Formula & Space group & Method & Result \\
\hline
barium manganese molybdenum oxide (BaMnMo$_{2}$O$_{8}$) & R$\bar{3}$, #148 & r2SCAN+U & electrons per atom (filled shells, Ba 5p) 5.9; band centre from the valence band top (filled shells, Ba 5p) -12.13 eV; electrons per atom (filled shells, Mn 3d) 5.1; band centre from the valence band top (filled shells, Mn 3d) -2.06 eV; electrons per atom (filled shells, Mo 4d) 3.4; band centre from the valence band top (filled shells, Mo 4d) -5.04 eV \\
intermetallic La$_{3}$Rh$_{3}$Ga & Cmcm, #63 & r²SCAN & electrons per atom (filled shells, Ga 4s) 1.2; band centre from the Fermi level (filled shells, Ga 4s) -6.87 eV; electrons per atom (filled shells, Ga 4p) 1.9; band centre from the Fermi level (filled shells, Ga 4p) -2.80 eV \\
potassium titanium phosphide (K$_{8}$TiP$_{4}$) & Fd$\bar{3}$m, #227 & r2SCAN+rVV10 & electrons per atom (filled shells, K 3p) 6.0; band centre from the valence band top (filled shells, K 3p) -14.67 eV; electrons per atom (filled shells, Ti 3d) 2.7; band centre from the valence band top (filled shells, Ti 3d) -1.20 eV; electrons per atom (filled shells, P 3p) 4.6; band centre from the valence band top (filled shells, P 3p) -0.94 eV \\
Cu$_{2}$InTe$_{2}$S & Cc, #9 & r2SCAN+rVV10 & electrons per atom (filled shells, Cu 3d) 9.7; band centre from the Fermi level (filled shells, Cu 3d) -2.36 eV; electrons per atom (filled shells, In 5s) 1.1; band centre from the Fermi level (filled shells, In 5s) -6.23 eV; electrons per atom (filled shells, In 5p) 1.7; electrons per atom (filled shells, Te 5s) 1.8 \\
gallium germanide (Ga$_{6}$Ge$_{5}$) & R$\bar{3}$c, #167 & r²SCAN & electrons per atom (filled shells, Ga 4s) 1.1; band centre from the Fermi level (filled shells, Ga 4s) -6.25 eV; electrons per atom (filled shells, Ga 4p) 1.8; band centre from the Fermi level (filled shells, Ga 4p) -4.33 eV; electrons per atom (filled shells, Ge 4s) 1.3; band centre from the Fermi level (filled shells, Ge 4s) -8.45 eV \\
intermetallic La$_{2}$CoZnIn & P4/mmm, #123 & r²SCAN & electrons per atom (filled shells, Zn 3d) 10; band centre from the Fermi level (filled shells, Zn 3d) -6.82 eV; electrons per atom (filled shells, In 5s) 1.3; band centre from the Fermi level (filled shells, In 5s) -5.10 eV; electrons per atom (filled shells, In 5p) 2.2; band centre from the Fermi level (filled shells, In 5p) -1.11 eV \\
C$_{16}$H$_{16}$N$_{2}$O$_{5}$Zn & P$\bar{1}$, #2 & r2SCAN+rVV10 & electrons per atom (filled shells, C 2p) 2.7; band centre from the valence band top (filled shells, C 2p) -4.56 eV; electrons per atom (filled shells, O 2p) 4.8; band centre from the valence band top (filled shells, O 2p) -2.62 eV \\
strontium thorium niobium oxide (SrThNb$_{2}$O$_{8}$) & I$\bar{4}$, #82 & r²SCAN & electrons per atom (filled shells, Th 6d) 1.3; band centre from the valence band top (filled shells, Th 6d) -2.96 eV; electrons per atom (filled shells, Th 5f) 0.6; band centre from the valence band top (filled shells, Th 5f) -1.83 eV; electrons per atom (filled shells, Nb 4d) 2.6; band centre from the valence band top (filled shells, Nb 4d) -3.08 eV \\